At the r2SCAN+D3(BJ) level, a neutral vacant sulfur site (site 2 of 2) in Mo₂S₂SeTe (space group P3m1, no. 156) (24-atom supercell, elemental reference states) shows a defect formation energy of 3.7 eV. According to r2SCAN+SOC, the (100) facet of yttrium scandium telluride Y₂ScTe₂ (space group P4/mbm, no. 127) (12.0 Å thin film) has an average DOS within approximately ±0.2 eV of the Fermi level of 1.000 states/eV per atom. According to HSE06, the Co-In compound CoIn₅ (space group I4/mcm, no. 140) has an average DOS within approximately ±0.4 eV of the Fermi level of 0.354 states/eV per atom. At the PET-OMAD-S (machine-learned potential) level, La₄Y₂SbP₃ (space group Amm2, no. 38) shows a bulk modulus of 66 GPa. At the LDA level, neutral lithium at an interstitial site in francium potassium chloride FrKCl₂ (space group R-3m, no. 166) (28-atom supercell, elemental reference states) (remark: doubtful: it includes the strain energy of another functional's geometry) shows a defect formation energy of 1.1 eV. According to PBEsol, the (110) facet of Ag-Cu compound AgCu₃ (space group Imma, no. 74) (7.9 Å thin film) has an average DOS within approximately ±0.2 eV of the Fermi level of 0.351 states/eV per atom. At the r2SCAN level, the (10-10) surface of Ca6Pd2Ge (space group P-62m) (6.7 Å film) shows a mean NN distance of 2.840 Å, a separation of the film's two opposite outermost atomic planes of 5.568 Å and a minimum interatomic distance of 2.735 Å. According to r2SCAN, a neutral vacant vanadium site in titanium vanadium oxide TiVO₄ (space group Pmc2₁, no. 26) (24-atom supercell, elemental reference states) has a defect formation energy of 7.3 eV. According to LDA, the Mg-Hf-Rh-Zn compound MgHfRh₄Zn₂ (space group P4/mmm, no. 123) has an average DOS within approximately ±0.4 eV of the Fermi level of 0.418 states/eV per atom. According to PBEsol, Lu substituting for Ti (6-fold site) in Ti3C2Si (space group P63/mmc) (1 in 24) has an average DOS within approximately ±0.4 eV of the Fermi level of 0.297 states/eV per atom. According to SevenNet-l3i5 (machine-learned potential), the Hf-Ta-Mn-Ru compound Hf₄Ta₄MnRu₇ (space group P-43m, no. 215) has an isotropic aggregate VS of 1.673 km/s and a Debye temperature derived from elastic moduli of 222.4 K. According to PBEsol, Sr2AuAl (space group R3m) has an elastic tensor component C33 of 20.84 GPa, an elastic tensor component C44 of 5.87 GPa, a Poisson's ratio (Voigt–Reuss–Hill average) of 0.308, a longitudinal acoustic velocity (polycrystalline average) of 2.734 km/s, an isotropic aggregate VS of 1.441 km/s and a Debye temperature derived from elastic moduli of 147.6 K.